Task: estimate the rev-vdW-DF2 result for Pd_Rh in the outermost atomic layer of Rh(111).
Answer: height of Pd above the clean surface's top atoms 0.12 Å, displacement of Pd from the lattice site 0.12 Å, distance from Pd to the nearest Rh 2.72 Å, Bader charge of Pd -0.13 e and largest displacement of a host atom 0.03 Å

Task: estimate the rev-vdW-DF2 result for Pd_Ni in NiSi(010) (Ni/Si-terminated, site depth 1.6 Å) (axes chosen so that b < a < c).
Answer: height of Pd above the clean surface's top atoms -1.56 Å, displacement of Pd from the lattice site 0.08 Å, distance from Pd to the nearest Si 2.37 Å, distance from Pd to the nearest Ni 2.67 Å, Bader charge of Pd -0.91 e and largest displacement of a host atom 0.17 Å